With ωB97M-V//r2SCAN+rVV10, we obtain for the reaction Ga* + Cl* + iPrOH(g) → Ga(OiPr)* + HCl(g) at a top Ga atom (originally bonded to 3 N and 2 Cl) on GaN(0001) with Cl at three quarters of a monolayer relative to the top Ga layer (lateral cell area of 1.05 nm²) (remark: not checked against measurements; the polar slab has an unscreened field) a reaction energy of the ligand's uptake of 0.34 eV. With RPBE//r2SCAN+rVV10, we obtain for the reaction Ni(NMe3)* + NMe3(g) → Ni(NMe3)2* at the added Ni atom (originally bonded to 4 Cl) on (10-14) NiCl$_{2}$ with one additional NiCl$_{2}$ unit (lateral cell area of 1.44 nm²) (remark: not checked against measurements) a reaction energy of the ligand's uptake of 0.04 eV.